Computed values

| formula | system | theory | remark | ΔE_rxn (separated reactants → adsorbed products) [eV] |
|---|---|---|---|---|
| Ru(0001) with 1 ML of H in fcc hollow sites | reaction BuSH → SBu* + H* (by S-H scission; BuSH = butanethiol), in-plane cell area 1.01 nm² | RPBE//r2SCAN+rVV10 | not checked against measurements | 1.45 |